{"compound": "KCu3Se2", "space_group": "C2/m", "method": "r²SCAN", "bulk modulus B [GPa]": 43}
{"compound": "Au2O(SeO3)2", "space_group": "Pba2", "method": "r²SCAN+D4", "formation enthalpy [eV/atom]": -0.5}